| Formula | Symmetry | Method | Mean distance from the Pd site to its 8 nearest neighbours [Å] |
|---|---|---|---|
| Ni2PdCuSn4 | P2/m, no. 10 | DFT-PBEsol | 2.673 |